At the DFT (PBEsol) level, hexagonal lanthanum chloride shows a volume of 26 Å³/atom.
At the DFT (PBEsol) level, GaAlNAs [P3m1] (-0.8% biaxial strain in the (0001) plane) shows a volume of 16 Å³/atom.
According to PET-OMAD-S+D3(BJ) (machine-learned potential), ordered MgTe0.5S0.5 [#115] has a volume of 26 Å³/atom.
According to DFT (PBEsol), Sc2CuSiN4 [P-6m2] has a volume of 11 Å³/atom.
According to DFT (PBEsol), MnNi6Pt [#123] (remark: doubtful) has a volume of 11 Å³/atom.
According to SevenNet-0 (machine-learned potential), BaCaTi2O6 [#38] has a volume of 13 Å³/atom.
At the DFT (r2SCAN) level, ordered K0.6Na0.4Br [#139] shows a volume of 33 Å³/atom.
At the MACE-MPA-0 (machine-learned potential) level, B2 ScAl [Pm-3m] (-0.5% biaxial strain in the (001) plane) shows a volume of 19 Å³/atom.